DFT results

Q: What does DFT (r2SCAN) give for Pt₅Zn₆ (space group Immm)?
A: The incompressibility is 163 GPa.